DFT results

| Crystal | Space group | System | Functional | Remark | Isotropic hyperfine coupling constant of ¹⁷⁷Hf [MHz] | Axial part (A∥ − A_iso)/2 of the ¹⁷⁷Hf hyperfine tensor [MHz] |
|---|---|---|---|---|---|---|
| monoclinic HfO2 | P2_1/c, no. 14 | La_Hf-Li_i, charge +1, spin 1/2, about C1 symmetry, nucleus: Hf with 7 O at 1.99 to 2.26 Å, 2.23 Å from the atom with the most spin | r2SCAN on HSE06 geometries | the isotropic part lacks core polarization | -17.4 | -0.79 |